DFT results

Compound & Space group & Case & Functional & Result \\
\hline
orthorhombic PbCd$_2$Se$_3$ & Imm2 & same cell size and shape as PbCd$_2$S$_3$ & r2SCAN & average nearest-neighbor distance 2.597 Å; mean first-shell distance ⟨R⟩ for the Se site 2.609 Å \\
rhombohedral copper aluminum telluride (CuAlTe$_2$) & R3m & +4.5% strain along [1-100], no Poisson relaxation & r2SCAN & average nearest-neighbor distance 2.600 Å; smallest first-neighbour distance of copper 2.582 Å; longest Cu bond length in the first coordination shell 2.719 Å \\
monoclinic Pd$_2$Se$_2$IBr$_3$ & Pm & same cell size and shape as Pd$_2$Te$_2$IBr$_3$ & r²SCAN+rVV10 & average nearest-neighbor distance 2.612 Å; mean first-shell distance ⟨R⟩ for the Se site 2.617 Å \\
orthorhombic NiCu$_2$Sn & Amm2 & same cell size and shape as AgCu$_2$Sn & r2SCAN & average nearest-neighbor distance 2.641 Å; ⟨d⟩ from the Ni site to its 12 NNs 2.797 Å \\